Simulation summary

Task: estimate the r2SCAN result for Sr<sub>5</sub>B<sub>4</sub>TeO<sub>14</sub> (#128).
Answer: static dielectric constant ε<sub>0</sub> 14.2

Task: estimate the r2SCAN result for TlF3 (Pnma).
Answer: static dielectric constant ε<sub>0</sub> 12.8

Task: estimate the r2SCAN+U and HSE06 result for ReO3-type FeF<sub>3</sub> (#221).
Answer: static dielectric constant ε<sub>0</sub> 8.0

Q: What does r2SCAN give for CaWO<sub>4</sub> (#13)?
A: The static dielectric constant ε<sub>0</sub> is 13.7.
In experiments on CaWO4 (I41/a), the static permittivity is 10 (ceramic, microwave frequency).

Q: What does r2SCAN and r2SCAN+rVV10 give for Sr<sub>2</sub>OI<sub>2</sub> (#72)?
A: The static dielectric constant ε<sub>0</sub> is 9.2.

Q: What does r2SCAN and HSE06 give for LiPdAlF<sub>6</sub> (#163)?
A: The static dielectric constant ε<sub>0</sub> is 5.7.

Task: estimate the r2SCAN and r2SCAN+rVV10 result for double perovskite Cs<sub>2</sub>AgAuCl<sub>6</sub> (#139).
Answer: static dielectric constant ε<sub>0</sub> 11.7

Task: estimate the r2SCAN result for CuTaS<sub>3</sub> (#62).
Answer: static dielectric constant ε<sub>0</sub> 20.1

Task: estimate the r2SCAN result for TlBiP<sub>2</sub>S<sub>6</sub> (#4).
Answer: static dielectric constant ε<sub>0</sub> 21.4

Task: estimate the r2SCAN+U and HSE06 result for SrFeP2O7 (P21/c).
Answer: static dielectric constant ε<sub>0</sub> 7.5

Q: What does r2SCAN give for SrCaTi2Ge2O10 (P21)?
A: The static dielectric constant ε<sub>0</sub> is 28.4.

Q: What does r2SCAN give for LiSb3O8 (P21/c)?
A: The static dielectric constant ε<sub>0</sub> is 11.3.

Task: estimate the r2SCAN and r2SCAN+rVV10 result for Ba<sub>2</sub>Ca<sub>2</sub>Bi<sub>2</sub>Se (#139).
Answer: static dielectric constant ε<sub>0</sub> 32.5

Q: What does r2SCAN give for PbCdOCl2 (P21/c)?
A: The static dielectric constant ε<sub>0</sub> is 13.5.

Task: estimate the r2SCAN+U+rVV10 and HSE06 result for Fe(CO3)(O2) (P1).
Answer: static dielectric constant ε<sub>0</sub> 10.4

Q: What does r2SCAN and r2SCAN+rVV10 give for MgCdSeS (#156)?
A: The static dielectric constant ε<sub>0</sub> is 7.7.

Q: What does r2SCAN give for CaZnF4 (I41/amd)?
A: The static dielectric constant ε<sub>0</sub> is 7.5.

Q: What does r2SCAN give for RbZn<sub>2</sub>(BO<sub>3</sub>)Br<sub>2</sub> (#155)?
A: The static dielectric constant ε<sub>0</sub> is 4.7.

Q: What does r2SCAN+U and PBEsol+U give for BaCo<sub>3</sub>O<sub>6</sub> (#12)?
A: The static dielectric constant ε<sub>0</sub> is 11.8.

Task: estimate the r2SCAN result for Na<sub>2</sub>Ca<sub>3</sub>Ta<sub>2</sub>O<sub>9</sub> (#155).
Answer: static dielectric constant ε<sub>0</sub> 12.4

Q: What does r2SCAN and r2SCAN+rVV10 give for Hg3(BO3)2 (R-3c)?
A: The static dielectric constant ε<sub>0</sub> is 7.5.

Q: What does r2SCAN give for Zn<sub>2</sub>Ge<sub>2</sub>AsP<sub>3</sub> (#5)?
A: The static dielectric constant ε<sub>0</sub> is 12.8.

Task: estimate the r2SCAN result for defect chalcopyrite HgAl<sub>2</sub>Se<sub>4</sub>.
Answer: static dielectric constant ε<sub>0</sub> 11.0

Task: estimate the r2SCAN and r2SCAN+rVV10 result for CdZnSe<sub>2</sub> (#31).
Answer: static dielectric constant ε<sub>0</sub> 9.6